Calculated properties

| Crystal | Symmetry | Case | Method | Remark | Result |
|---|---|---|---|---|---|
| beta-BiTaO₄ | - | point defect Sb_Bi (site 2 of 2), 1 in 4 | HSE06 | - | substitution energy E_sub 0.25 eV |
| InCuHfSeS2 | P21/m | - | PBEsol | - | mean atomic volume 21.7 Å3/atom |
| Fe₂Bi₃SbF₁₆ | Cm | - | r²SCAN | - | mean atomic volume 14.6 Å3/atom |
| V3Mo4 | R-3 | Fe substituting for Mo (next to 2 Mo and 6 V), 1 in 16 | r²SCAN | doubtful | substitution energy E_sub 0.65 eV |
| Pt₃TeS₅ | - | 2D slab | HSE03 | doubtful | E_vac − E_CBM 4.05 eV |
| MgS₂(112̄0) slab | R3̄m | 3.9 Å film | HSE06@PBE | - | E_vac − E_CBM 3.55 eV |
| InGa4AlSb6 | P2 | Te substituting for Sb (next to 1 Al, 2 Ga and 1 In), 1 in 24 | HSE06 | doubtful: it includes the strain energy of another functional's geometry | substitution energy E_sub 0.26 eV |
| Cu2GeSTe2 | Imm2 | (100) surface, 4.2 Å film | r2SCAN+SOC | - | VBM depth below vacuum 4.85 eV |
| RaAlSiH | P3m1 | - | SCAN0 | - | theoretical band gap E_g 2.00 eV |
| ZrVSe₄ | P2₁ | - | PBEsol | - | formation energy per atom -0.86 eV per atom |
| Cd2HgZnTe4 | P-42m | In substituting for Zn, 1 in 4 | PBEsol | - | theoretical HOMO-LUMO energy gap ΔE_HL 0.000 eV |
| Cd₅S₂Se₂Te | P1 | - | SCAN+rVV10 | - | theoretical max. energy gap near E_F 0.642 eV; theoretical HOMO-LUMO energy gap ΔE_HL 0.642 eV |
| YPtSn(101̄0) slab | P6̄2m | 12.9 Å film | PET-OMat-S (machine-learned potential) | - | surface energy 1.14 J m⁻² |
| La₂IrRh₃Ga₄ | C222 | - | r²SCAN | - | mean density of states in a window of roughly ±0.4 eV centred on E_F 0.476 states/eV per atom |
| akimotoite (MgSiO₃) | - | point defect Ga_Si, 1 in 8 | WC | doubtful: it includes the strain energy of another functional's geometry | substitution energy E_sub 5.03 eV |
| Zr₂NbIn(110) slab | P4/mmm | 12.4 Å film | HSE06 | - | work function 4.28 eV |